Simulation summary

Compound; Case; Theory; Remark; Result
bare Ru(0001) surface; "HfCl4 adsorbed on a full inhibitor layer of 1-hexene (bound by BuCHCH2 → C6H11* + ½ H2; 4.4 per nm²), less one molecule per cell,, 1.57 nm² slab cell, gas phase at 10 Pa"; transition-state theory on rev-vdW-DF2//r2SCAN+rVV10; "not checked against measurements; it binds more strongly between the inhibitors; rates may be too high at low temperature; with estimated vibrations"; log10 of the fractional coverage of physisorbed or chemisorbed intact molecules in equilibrium with the gas at 250 °C, not counting reactions -7.7
(-111) facet of monoclinic HfO2 bearing 2.3 terminal and 2.3 bridging hydroxyl (OH) groups per square nanometer; "MoCl5 adsorbed on a full inhibitor layer of (dimethylamino)trimethylsilane (bound by SiMe3(NMe2) + H* → SiC3H9* + C2H7N; 3.1 per nm²), less one molecule per cell,, 1.31 nm² slab cell, gas phase at 10 Pa"; transition-state theory on optB88-vdW//r2SCAN+rVV10; "not checked against measurements; the reference layer relaxed to a lower form; with estimated vibrations"; log10 of the fractional coverage of physisorbed or chemisorbed intact molecules in equilibrium with the gas at 400 °C, not counting reactions -6.6
bare W(110); "bis(diethylamino)silane adsorbed on a full inhibitor layer of butanethiol (bound by BuSH → C4H9S* + ½ H2; 6.1 per nm²), less one molecule per cell,, 1.48 nm² cell, gas at 10 Pa"; transition-state theory on r2SCAN+rVV10; "not checked against measurements; the reference layer relaxed to a lower form; with estimated vibrations"; log10 of the fractional coverage of physisorbed or chemisorbed intact molecules in equilibrium with the gas at 250 °C, not counting reactions -9.9
amorphous SiO2 with 4.1 OH per nm²; "tricarbonyl(trimethylenemethane)ruthenium adsorbed on a full inhibitor layer of phenylphosphonic acid (bound by PhPO3H2 + OH* → PC6H6O3* + H2O; 3.4 per nm²), less one molecule per cell,, 1.45 nm² cell, gas at 10 Pa"; transition-state theory on r2SCAN+rVV10; "not checked against measurements; one patch of a glass that a learned potential made; the slab has a lower form; with estimated vibrations"; log10 of the fractional coverage of physisorbed or chemisorbed intact molecules in equilibrium with the gas at 250 °C, not counting reactions -6.7
TiN(100) (clean surface); Mo(CO)6 adsorbed, 1.16 nm² slab cell, gas phase at 10 Pa; transition-state theory on rev-vdW-DF2//r2SCAN+rVV10; not checked against measurements; log10 of the fractional coverage of physisorbed or chemisorbed intact molecules in equilibrium with the gas at 250 °C, not counting reactions -5.2